formula & space group & system & method & remark & result & lab value \\
\hline
Hg$_{3}$S$_{2}$Se & Imm2, orthorhombic & - & PBEsol & without LO-TO splitting & top optical phonon 272 cm⁻¹ & - \\
HgPtAs & P4/nmm & at 1.5 GPa & PBE & doubtful & density of states within about 0.2 eV of the Fermi level 0.461 states/eV per atom & - \\
ordered Mg$_{0.25}$Zn$_{0.75}$Se & Cm, monoclinic & - & SCAN & doubtful: it includes the strain energy of another functional's geometry & energy of formation -0.93 eV per atom & - \\
TlNiAsO$_{4}$ & C2/c, monoclinic & - & r2SCAN & - & net moment 0.00 μB per atom & - \\
TaZrGe2O8 & Pmm2 & - & PBE+D3(BJ) & - & density 6.994 g/cm³; mean distance to the nearest neighbour 1.957 Å; lattice constant a 3.456 Å; lattice constant b 3.518 Å; lattice constant c 10.65 Å; mean distance from the Ta site to its 4 nearest neighbours 1.950 Å & - \\
ZrSiO$_{4}$ (zirconium(IV) silicate) & Cmmm, orthorhombic & same cell size and shape as ZrGeO$_{4}$ & r2SCAN & - & mean electron mass 0.54 electron masses & - \\
Pb$_{9}$TiO$_{11}$ & P4, tetragonal & -2.25% isotropic strain within the (001) plane & PET-OMat-S+D3(BJ) (machine-learned potential) & - & volume 18.6 Å³ per atom & - \\
hexagonal close-packed nickel & - & - & PBEsol & - & net moment 0.63 μB per atom & Ni (Fm-3m): saturation moment per atom = 0.606 μB (at absolute zero) \\